Simulation summary

DFT (LDA) gives cubic Zn3V (Fm-3m) a net spin moment of 0.50 Bohr magnetons per atom.

rVV10 gives rhombohedral InBi3S6 (R3m) (+3% biaxial strain in the (0001) plane) a lowest optical-branch frequency at the BZ center (negative for an imaginary mode) of 19.58 cm^-1.

PET-OMAD-S (machine-learned potential) predicts that monoclinic Pt2CdSi2 (C2/m) has an isotropic shear modulus μ (Hill approximation) of 53.30 GPa, a polycrystalline Young's modulus (Hill) of 141.9 GPa, a VRH Poisson's ratio of 0.331, a polycrystalline longitudinal sound velocity of 4.354 km s⁻¹, a polycrystalline shear wave velocity of 2.189 km s⁻¹ and a Debye temperature (elastic) of 286.0 K.

PET-MAD-S 1.6 (machine-learned potential) predicts that rhombohedral Zn3HgCd3Se7 (R3m) has a cell volume per atom of 26.3 Å3/atom.

DFT (r2SCAN) predicts that rhombohedral MoY6O12 (R-3) has a cell volume per atom of 13.5 Å3/atom.

SevenNet-l3i5 (machine-learned potential) predicts that rhombohedral Ag2PdLa (R3m) (on the lattice of LaPdCu2) has a lowest optical-branch frequency at the BZ center (negative for an imaginary mode) of 93.24 cm^-1.

CAM-B3LYP gives Bi2WO6 (Aea2) (-1.5% uniaxial strain along [010]) a theoretical direct gap E_g,dir of 6.233 eV.

DFT-PBEsol gives tetragonal B7PSb6 (I-4m2) an E_f of 0.31 eV/atom.